DFT results

| formula | space group | system | theory | remark | energy of formation [eV] |
|---|---|---|---|---|---|
| WMo3Te8 | Pmm2 | neutral H interstitial, 24-atom cell, from the pure elements | LDA | doubtful: it includes the strain energy of another functional's geometry | 0.29 |